First-principles data

compound & space group & method & ε″ (interband, 3 eV) & ε″ (interband, 5 eV) \\
\hline
N3 Y4 & Pm-3m & r²SCAN & 5.3 & 4.9 \\